Task: estimate the r2SCAN+SOC result for ordered YAs0.75Sb0.25 [Cmmm].
Answer: DOS near EF (about ±0.2 eV) 0.085 states/eV per atom

Q: What does SevenNet-0 (machine-learned potential) give for intermetallic CoNi2Cu [P4/mmm]?
A: The K0 is 181 GPa.

Task: estimate the vdW-DF2 result for GaGe3H12N [R3m] (remark: without LO-TO splitting).
Answer: ω_max(Γ) 2106 cm⁻¹

Task: estimate the DFT (PBEsol) result for intermetallic PdAu3 [Imm2].
Answer: ρ_calc 17.70 g/cm3, average nearest-neighbour interatomic distance 2.824 angstrom, a-axis lattice constant 2.846 angstrom, b-axis lattice constant 18.76 angstrom, c-axis length 4.901 angstrom and average distance from Pd to its 12 nearest neighbors 2.846 angstrom